First-principles data

DD-PBE0 on HSE06 geometries run on wurtzite gallium nitride in #186, Li at the Ga position complexed with Fe at the Ga position (Li_Ga–Fe_Ga), charge -1, spin 3, about Cs symmetry, nucleus: Ga with 4 N at 1.94 to 1.95 Å, 3.21 Å from the atom with the most spin, mean of 2 alike (remark: a state with opposed spins is lower; not HSE06's ground state) finished: quadrupole coupling eQVzz/h of ⁶⁹Ga = -2.13 MHz, net spin on the atom (in its Voronoi cell) = 0.009 electrons